formula & symmetry & system & functional & remark & result & measured \\
\hline
PdNiInSb & #99 & - & M06-SX & - & average DOS within approximately ±0.2 eV of the Fermi level 0.266 states/eV per atom; mean carrier speed at the Fermi energy 8.742 10⁵ m/s & - \\
Ti3Ru4 & I4/mmm & on the lattice of Ti3Cu4 & LAK & - & average DOS within approximately ±0.2 eV of the Fermi level 0.795 states/eV per atom & - \\
W2MoCo3 & #25 & under biaxial strain of -1.2% in the (010) plane & r²SCAN & - & average DOS within approximately ±0.2 eV of the Fermi level 1.067 states/eV per atom; energy difference ΔE with respect to the unstrained lattice 2.842 meV/atom; mean in-plane stress σ_∥ (positive = tensile) -3.040 GPa & - \\
inverse Heusler Fe2CoSi & F-43m & +2% biaxial strain in the (001) plane & HSE & doubtful: the run may have ended in a false, metastable or unconverged electronic or spin state & average DOS within approximately ±0.2 eV of the Fermi level 0.469 states/eV per atom; spin polarisation near the Fermi level -45.83 %; largest local magnetic moment (spin contribution) 3.015 μB & - \\
LaCo2Ga2 & #129 & - & MS-B86bl & - & average DOS within approximately ±0.2 eV of the Fermi level 0.630 states/eV per atom & - \\
IrMn8 & #139 & fixed IrNi8 cell & HSE & - & average DOS within approximately ±0.2 eV of the Fermi level 0.756 states/eV per atom & - \\
Cu2CoAl4 & #123 & - & HSE & - & average DOS within approximately ±0.2 eV of the Fermi level 0.289 states/eV per atom; Voigt–Reuss–Hill shear modulus 67.60 GPa; E_Hill 172.4 GPa; c11 246.2 GPa; c12 39.33 GPa; c13 94.25 GPa & - \\
SrNiMnGe2 & #119 & fixed SrPdMnGe2 cell & vdW-DF & - & average DOS within approximately ±0.2 eV of the Fermi level 0.552 states/eV per atom; spin polarisation near the Fermi level 14.82 %; largest local magnetic moment (spin contribution) 2.999 μB & - \\
ordered InAs0.2Sb0.8 & #166 & at 6 gigapascals & GGA-PBEsol & - & average DOS within approximately ±0.2 eV of the Fermi level 0.564 states/eV per atom & - \\
Ru4LiGaGe2 & #123 & - & GGA-PBEsol & - & average DOS within approximately ±0.2 eV of the Fermi level 0.855 states/eV per atom & - \\
Zr3Co2Cu3 & #189 & -2.25% [0001] uniaxial strain, lateral dimensions fixed & DFT-LDA & - & average DOS within approximately ±0.2 eV of the Fermi level 0.863 states/eV per atom & - \\
ordered SnS1.5Te0.5 & #156 & - & rev-vdW-DF2 & - & average DOS within approximately ±0.2 eV of the Fermi level 0.261 states/eV per atom & - \\
Y6PdIn2 & P-62m & - & TASK & - & average DOS within approximately ±0.2 eV of the Fermi level 1.082 states/eV per atom & - \\
Ni3In2Se2 & #166 & - & GGA-PBEsol & - & average DOS within approximately ±0.2 eV of the Fermi level 0.538 states/eV per atom & - \\
BaAu2P2 & #139 & fixed BaCu2P2 cell & SOGGA & - & average DOS within approximately ±0.2 eV of the Fermi level 0.409 states/eV per atom & - \\
KOsOBr4 & C2/m & -2.4% uniaxial strain along [001], other dimensions held & vdW-DF-cx & - & average DOS within approximately ±0.2 eV of the Fermi level 0.877 states/eV per atom & - \\
Y3Pd2In3 & #189 & (0001) plane strained biaxially by -2.4%, remaining dimensions unchanged & HSE & - & average DOS within approximately ±0.2 eV of the Fermi level 0.480 states/eV per atom; energy difference ΔE with respect to the unstrained lattice 16.49 meV/atom; mean in-plane stress σ_∥ (positive = tensile) -5.105 GPa & - \\
InAl2N2P & P3m1 & - & GGA-PBEsol & - & average DOS within approximately ±0.2 eV of the Fermi level 0.083 states/eV per atom & - \\
NbCr5 & #65 & - & mBEEF & - & average DOS within approximately ±0.2 eV of the Fermi level 0.600 states/eV per atom & - \\
InBi & P4/nmm & -3.6% biaxial strain in the (100) plane & r²SCAN & - & average DOS within approximately ±0.2 eV of the Fermi level 0.268 states/eV per atom; mean in-plane stress σ_∥ (positive = tensile) -1.617 GPa & - \\
Mg2Sc2Ti & #139 & shear strain of +2.25% between the [001] and [110] directions & TPSS & - & average DOS within approximately ±0.2 eV of the Fermi level 0.836 states/eV per atom & - \\
Y4HfRh5 & #123 & +1% axial strain in the [001] direction & r²SCAN & - & average DOS within approximately ±0.2 eV of the Fermi level 0.458 states/eV per atom; σ_uniaxial (tensile > 0) 1.742 GPa & - \\
Ca6In2O & #225 & - & PBEsol+D3(BJ) & - & average DOS within approximately ±0.2 eV of the Fermi level 1.068 states/eV per atom & - \\
Mo2FeB2 & P4/mbm & +2.4% biaxial strain in the (110) plane & mBEEF & - & average DOS within approximately ±0.2 eV of the Fermi level 0.473 states/eV per atom; spin polarisation near the Fermi level 10.01 %; largest local magnetic moment (spin contribution) 2.147 μB & - \\
Pd2PtC2 & #5 & under biaxial strain of -3% in the (010) plane & optB88-vdW & - & average DOS within approximately ±0.2 eV of the Fermi level 0.421 states/eV per atom & - \\
Pt3Ag7 & #12 & - & r2SCAN+SOC & - & average DOS within approximately ±0.2 eV of the Fermi level 0.357 states/eV per atom & - \\
Ta5Ti3 & #229 & fixed Ta5W3 cell & optB86b-vdW & - & average DOS within approximately ±0.2 eV of the Fermi level 1.744 states/eV per atom & - \\
MoAlGe & #107 & - & SCAN & - & average DOS within approximately ±0.2 eV of the Fermi level 0.633 states/eV per atom; mean carrier speed at the Fermi energy 3.094 10⁵ m/s & - \\
U2Nb & #191 & - & LDA+SOC & - & average DOS within approximately ±0.2 eV of the Fermi level 1.499 states/eV per atom; mean carrier speed at the Fermi energy 2.030 10⁵ m/s & - \\
LaY5IrSe2 & #38 & - & HSE & - & average DOS within approximately ±0.2 eV of the Fermi level 0.613 states/eV per atom & - \\
MnAl & #221 & under biaxial strain of +0.5% in the (110) plane & DFT-LDA & - & average DOS within approximately ±0.2 eV of the Fermi level 1.204 states/eV per atom; mean carrier speed at the Fermi energy 2.310 10⁵ m/s; spin polarisation near the Fermi level -75.89 %; largest local magnetic moment (spin contribution) 1.887 μB & unstrained MnAl (τ, P4/mmm): ordered moment 1.94 μB (for Mn) \\
InRuGa & #63 & - & mBEEF & doubtful: the average over energy may be far from the value at the Fermi level itself, and can even change the other way & average DOS within approximately ±0.2 eV of the Fermi level 0.278 states/eV per atom & - \\